LAK on r²SCAN geometries run on InAs:Cl (F-43m, N_Cl = 5.6×10²⁰ cm⁻³, 3.12% of As sites), periodic array of neutral dopants, at the undoped r2SCAN+rVV10 lattice, site symmetry mm2, no spin-orbit coupling (remark: not checked against measurements; the host is distorted throughout the cell; one dopant per cell can't show mixed charge states) finished: number of free charge carriers in the host bands per impurity atom = 0.00
CCSD(T)//ωB97X-D3(BJ) run on gas-phase dissociation BCl3(NMe3) → BCl2(NMe3) + Cl (remark: not checked against measurements) finished: BDE at 0 K = 4.95 eV
G0W0@ωB97X-D3(BJ)//ωB97X-D3(BJ) run on gaseous W(OMe)4, name: tetramethoxotungsten (remark: not checked against measurements) finished: binding energy of occupied level 7 counted down from the HOMO, degenerate levels counted once = 12.1 eV, binding energy of occupied level 8 counted down from the HOMO, degenerate levels counted once = 14.7 eV, binding energy of occupied level 9 counted down from the HOMO, degenerate levels counted once = 14.9 eV, binding energy of occupied level 10 counted down from the HOMO, degenerate levels counted once = 15.5 eV, binding energy of occupied level 11 counted down from the HOMO, degenerate levels counted once = 15.5 eV, binding energy of occupied level 12 counted down from the HOMO, degenerate levels counted once = 16.1 eV
ωB97M-V//r²SCAN+rVV10 run on clean bixbyite Sc₂O₃(111), ligand transfer O* + Hacac → O-H* + acac*, which hands acac to a top Sc atom (originally bonded to 5 O), cell area 1.67 nm² (remark: not checked against measurements) finished: adsorption energy E_ads prior to reaction, with negative values for exothermic adsorption = -1.69 eV, reaction energy from the separated reactants to the product = -2.41 eV, reaction energy relative to the separated reactants, surface in its most stable configuration found = -2.72 eV
r2SCAN meta-GGA run on amorphous ternary oxide containing gallium and zinc in a mole ratio of 5 to 1, O atom (bonded to 3 Ga; 2.36 Å from the defect) at an O vacancy (charge +2; the missing O was bonded to 3 Ga and 1 Zn; nearest metals Zn at 2.3 Å, Ga at 2.4 Å, Ga at 2.5 Å, Ga at 2.6 Å and Ga at 3.2 Å) (remark: not checked against measurements; a learned potential made the glass; includes a lasting rearrangement of the glass; without the cell's charged background, about 0.2 eV higher per unit of positive charge; with the core hole its sign may differ) finished: initial-state O 1s core-level shift (CLS) from the mean O binding energy in the defect-free film = 0.91 eV, O 1s binding energy shift in the initial-state approximation, relative to the same atom without the defect = 0.19 eV
HSE06 ΔSCF on r²SCAN geometries run on amorphous ternary oxide containing gallium and zinc in a mole ratio of 1 to 2, Ga atom (neighbours O at 1.85, 1.87 and 1.88 Å; H at 1.64 Å; nearest metal Zn at 2.96 Å; 1.64 Å from the defect) at an O vacancy holding one H (charge +1; as H on metal; the missing O was bonded to 1 Ga and 3 Zn; nearest metals Ga at 1.8 Å, Zn at 2.0 Å, Zn at 2.3 Å, Zn at 3.1 Å and Ga at 3.4 Å) (remark: not checked against measurements; a learned potential made the glass; includes a lasting rearrangement of the glass; without the cell's charged background, about 0.2 eV higher per unit of positive charge) finished: Ga 2p core-level binding energy shift relative to the Ga average in the defect-free film = 0.61 eV
r2SCAN meta-GGA run on YAl3N4 (Cm), Nb on Al's site, an ordered alloy, on the 2a site with 4 N neighbours at a mean 1.95 Å finished: net atomic charge of Nb from Bader analysis, defect charge state +2 = 2.37 e, net atomic charge of Nb from Bader analysis, defect charge state +1 = 2.06 e, net atomic charge of Nb from Bader analysis, defect charge state 0 = 1.72 e
rev-vdW-DF2 run on substitutional Zn on the Si site 2.8 Å below the Si/Ti-terminated C54-TiSi₂(131) surface, lattice parameters a < b < c finished: height of the zinc atom over the uppermost atoms of the pristine surface = -2.85 angstrom, shift of Zn from its lattice site = 0.05 angstrom, distance from the zinc atom to its nearest silicon neighbor = 2.53 angstrom, distance from the zinc atom to its nearest titanium neighbor = 2.62 angstrom, QTAIM charge of Zn = -0.23 e, Δr_max (host atoms) = 0.11 angstrom
HSE06 ΔSCF on r²SCAN+rVV10 geometries run on hydroxylated monoclinic HfO₂(-111) surface (2.3 terminal OH/nm², 2.3 bridging OH/nm²), C atom (bonded to H, 2 C and Hf; one of 10 alike) of intact adsorbed HfCp2Me2, adsorbed at a surface density of 0.76 × 10¹⁴ per cm² (remark: not checked against measurements) finished: core-level C 1s binding-energy shift (relative to C bonded to H, 2 C and Hf in gaseous HfCp2Me2) = -0.09 eV
harmonic transition-state theory on rev-vdW-DF2 run on reaction HCHO* → CH₂* + O* on Mo(110) with 1.1 toluene per nm² preadsorbed, A = 1.75 nm² (remark: this method missed its lab check on clean surfaces' barriers) finished: log10(k_1/s⁻¹), forward step, T = 200 °C = 9.3, log10(k_1/s⁻¹), forward step, T = 300 °C = 10.0, log10(k_1/s⁻¹), forward step, T = 400 °C = 10.5, log10 of the reverse rate constant in s⁻¹ at 300 °C, per site at unit coverages = -4.5
r²SCAN+rVV10 run on fluorinated bixbyite In2O3(111), with 3.4 F per nm², top In atom (originally bonded to 3 O and 3 F) carrying 1 CH3COO (the surface has 1 F fewer), 1.78 nm² cell (remark: a state may be metastable) finished: In Bader charge = 2.00 e, total ligand charge by Bader partitioning = -0.67 e, displacement of the In atom away from the surface = -0.04 angstrom, d_min(In–surface) = 2.09 angstrom, remaining surface coordination of the In atom, ligands excluded = 5
r²SCAN+rVV10 run on surface-fluorinated α-Al₂O₃(0001) having 15.3 bridge-bonded F/nm² and then taking up 2.9 HF/nm², cell area 1.37 nm² (remark: a rebuilt layer, which a real surface needn't reach) finished: ⟨d(Al–O)⟩ of the intact back bonds before modification for surface Al bonded to 1 of the added F atoms = 1.919 angstrom, post-modification average Al–O back-bond distance (unbroken bonds) at surface Al sites with 1 added F = 1.909 angstrom
r2SCAN meta-GGA run on a-In–Ga–Zn–O with cation ratio In:Ga:Zn = 2:1:3, O atom (bonded to 2 In and 2 Zn; 2.64 Å from the defect) at an O vacancy holding one H (charge +1; as H on metal; the missing O was bonded to 3 In and 1 Zn; nearest metals In at 2.0 Å, In at 2.1 Å, Zn at 2.5 Å, In at 2.6 Å and Zn at 3.2 Å) (remark: not checked against measurements; a learned potential made the glass; without the cell's charged background, about 0.2 eV higher per unit of positive charge; with the core hole its sign may differ) finished: initial-state O 1s core-level shift (CLS) from the mean O binding energy in the defect-free film = 0.67 eV, O 1s binding energy shift in the initial-state approximation, relative to the same atom without the defect = 0.10 eV
RPBE//rev-vdW-DF2 run on elementary step AlH(CH₃)₂* → Al(CH₃)₂* + H* on Al₃Sc(111) (Al/Sc termination) precovered with 3.0 cyclopentadienyl (Cp) per nm², A = 2.03 nm² (remark: the surface itself rearranges; may include a further rebuilding of the surface) finished: E_a from the adsorbed reactant = 0.18 eV, E_TS − E(separately adsorbed products) = 0.32 eV, TS energy vs. gas-phase reactant = -0.12 eV
PBEsol on HSE06 geometries run on sinoite (disilicon dinitride oxide), Al_Si-O_N, charge +1, spin 1/2, about C1 symmetry, nucleus: N with 2 Si at 1.70 to 1.71 Å and 1 Al at 1.78 Å, 2.87 Å from the atom with the most spin finished: ¹⁴N isotropic hyperfine coupling constant = 4.44 MHz, ¹⁴N anisotropic hyperfine constant b (A∥ = a + 2b) = 3.60 MHz, ¹⁴N nuclear quadrupole coupling constant = -1.05 MHz, site spin magnetisation (Voronoi-cell integration) = 0.075 electrons
LAK on r²SCAN geometries run on a-In–Ga–Zn–O with cation ratio In:Ga:Zn = 3:2:1, Ga atom (neighbours O at 1.83, 1.85 and 1.91 Å; H at 1.59 Å; nearest metal Zn at 3.08 Å; 1.59 Å from the defect) at interstitial H (charge -1; as H on metal; nearest metals Ga at 1.6 Å, In at 2.3 Å, Zn at 2.7 Å, In at 2.8 Å and In at 3.3 Å) (remark: such values missed their lab check; a learned potential made the glass; usually not the lowest form at this charge) finished: ⁷¹Ga quadrupole coupling C_Q (eQV_zz/h) = 19.5 MHz, EFG tensor asymmetry = 0.23
r²SCAN ΔSCF run on gallium phosphide, Cd_Ga-V_P, charge -2, atom: Cd with 3 P at 2.59 to 2.74 Å and 3 Ga at 2.74 to 3.19 Å, part of the defect (remark: such values missed their lab check, which had only other elements; one k-point can split like atoms by about 0.3 eV) finished: Cd 3d XPS chemical shift vs. Cd on the Ga site (q = -1) = -0.08 eV, initial-state contribution to the Cd 3d core-level shift relative to substitutional Cd on the Ga site in charge state -1 = -0.07 eV, final-state contribution to the Cd 3d core-level shift relative to Cd on the Ga site in charge state -1 = -0.01 eV
rev-vdW-DF2 run on low-cristobalite SiO₂(101) (single-silanol coverage: 4.9 nm⁻²), band of the symmetric Si-O stretch of O bonded to two Si (mixed with the symmetric Si-O stretch of O bonded to C and Si; skeletal bend at Si bonded to four O; one mode per cell) at the reacting site after the step O-H* + Si(nPr)(OMe)3 → O-Si(OMe)3* + C3H8, simulation cell of 1.6 nm² (remark: the product may have lower forms) finished: bond length averaged over the stretching bonds = 1.626 angstrom
r2SCAN meta-GGA run on cubic tantalum carbide (Fm-3m, #225), free-standing [100] nanowire (d = 0.76 nm), 18-atom Ta₉C₉ repeat unit, axial transport at 300 K (remark: not checked against measurements) finished: G_ball (ΔE_F = -0.2 eV) = 6.24 G₀, G_ball (ΔE_F = -0.1 eV) = 5.45 G₀, G_ball (ΔE_F = +0.1 eV) = 5.00 G₀, G_ball (ΔE_F = +0.2 eV) = 5.02 G₀
DD-PBE0 on HSE06 geometries run on 4H-silicon carbide, Cl substituting for C next to vanadium substituting for Si, 4H polytype, charge 0, spin 1, on the quasi-cubic site of C and the quasi-cubic site of Si, about Cs symmetry, nucleus: Si with 4 C at 1.84 to 1.93 Å, 2.7 Å from the atom with the most spin, mean of 2 alike (remark: the isotropic part lacks core polarization) finished: ²⁹Si isotropic hyperfine coupling constant = -18.8 MHz, A_dip(²⁹Si) (A∥ = A_iso + 2A_dip) = -0.79 MHz
rev-vdW-DF2 run on Al(CH₃)₂ adsorbate on the IrAl(110) slab with mixed Al–Ir termination and a pre-existing adlayer of 2.9 CH₂CHCH₂ units per nm², A = 1.02 nm² finished: q_ads (Bader) = 0.59 e, adsorbate-induced work function change = 0.31 eV, highest-frequency harmonic mode of the adsorbate = 3004 1/cm
LAK on r²SCAN geometries run on amorphous In-Ga-Zn oxide (In:Ga:Zn = 1:3:2), Ga atom (bonded to 5 O; 2.88 Å from the defect) at interstitial H (charge +1; as a hydroxyl; nearest metals Zn at 2.3 Å, Ga at 2.3 Å, Zn at 2.8 Å, Ga at 2.9 Å and Ga at 3.0 Å) (remark: such values missed their lab check; a learned potential made the glass; includes a lasting rearrangement of the glass) finished: ⁷¹Ga quadrupole coupling C_Q (eQV_zz/h) = -12.6 MHz
rev-vdW-DF2 run on RuCl₂(CO)₃(ads) → RuCl₂(CO)₂(ads) + CO(ads) on Cl-covered Ru(0001), initial Cl coverage 3.9 atoms nm⁻², A = 1.02 nm² (remark: this method missed its lab check on clean surfaces' barriers; the saddle has no imaginary mode on a rigid slab; the layer rearranges into a higher form than its reference, and a lower one may exist) finished: change in apparent activation energy relative to the clean surface, both measured from the gas phase = 0.77 eV
HSE06 on r²SCAN geometries run on niobium-doped In₂O₃ (Ia-3) containing 9.5×10²⁰ cm⁻³ of substitutional Nb_In (3.12% of that sublattice), neutral impurity under periodic boundary conditions, site surrounded by 6 O, site-symmetry group 2, cell held at the undoped r2SCAN lattice, without spin-orbit coupling (remark: this method missed its lab check; another form is close in energy, and other methods may prefer it) finished: absorption-edge blueshift of the pristine host in the rigid-band approximation (RBA) at equivalent electron doping = 1.735 eV, electron optical mass (pristine host, rigid-band model, same carrier concentration) = 0.440 m_0, unscreened intraband plasma energy ħω_p of the dopant-free host with the Fermi level rigidly shifted to the same electron density = 2.45 eV